| crystal | space group | functional | volume [Å³/atom] |
|---|---|---|---|
| AgAsO₂ | C2 | r2SCAN | 16.7 |
| half-Heusler LiCdSb | - | r2SCAN | 24.9 |
| MnAs₂O₄ | P4₂/mbc | r²SCAN+U | 15.2 |
| Sr₃Au₈ | Immm | MS2 | 23.2 |
| Mn3Co8Si5 | Pm-3m | r2SCAN | 10.8 |
| CaGe4O9 | C2 | r2SCAN | 13.8 |
| Ti₄SiC₃ MAX phase | - | r2SCAN | 11.6 |
| Lu₄Hf₃O₁₂ | P1̄ | r2SCAN | 12.6 |